DFT results

formula	space group	theory	remark	net magnetization [μ_B/atom]
AlTh<sub>2</sub>	#140	r2SCAN	-	0.00
Be3MnN3	C2221	r2SCAN	-	0.00
ScC<sub>2</sub>O<sub>4</sub>Br<sub>3</sub>	#12	r2SCAN+rVV10	-	0.00
Ba2GaSn3H	P3m1	r2SCAN	-	0.00
LuNi2 Laves phase	Fd-3m	PBE	-	0.00
Ni<sub>3</sub>Mn<sub>2</sub>Ge<sub>3</sub>	#193	PBEsol	-	0.00
MnZn<sub>3</sub>Se<sub>4</sub>	#215	r2SCAN	-	0.00
NaIO<sub>4</sub>	#30	r2SCAN	-	0.00
AuNaCl<sub>2</sub>	#12	r2SCAN+rVV10	-	0.00
U<sub>8</sub>P<sub>3</sub>S<sub>4</sub>	#166	r2SCAN	the magnetic order is undecided	1.55
MgSiTe3	C2/m	r2SCAN+rVV10	-	0.00
LiMnF3	R3	r2SCAN	-	0.50
CoMnF4	P2/m	r2SCAN+U	-	0.83
PtThAsN	#129	r2SCAN	-	0.00
BeTi2O4	Fd-3m	PBE	-	0.00
Pt<sub>3</sub>Ni<sub>2</sub>Eu	#191	r2SCAN	-	0.85